transition-state theory on ωB97M-V//PBE0-D3(BJ) gives the gas-phase reaction MoH6 + NH3 → MoH5(NH2) + H2 (remark: not checked against measurements; the reactants first form a complex; the barrier from the reactants' complex may be much higher) a log10 of the pseudo-first-order rate constant in s⁻¹ at 100 Pa of co-reactant and 200 °C of 5.0, a log10 of the pseudo-first-order rate constant in s⁻¹ at 100 Pa of co-reactant and 300 °C of 4.8 and a log10 of the pseudo-first-order rate constant in s⁻¹ at 100 Pa of co-reactant and 400 °C of 4.7.
DFT-r2SCAN predicts that the complex formed by carbon incorporated on the sulfur sublattice and the hydrogen interstitial (C(S)–H(i)) in tungstenite (tungsten(IV) sulfide) in P6_3/mmc (2H stacking, experimental cell dimensions, defect charge -1, trigonal C3v configuration) has a H-C bond distance at the defect site of 1.089 Å and a net spin magnetic moment of 0 Bohr magnetons.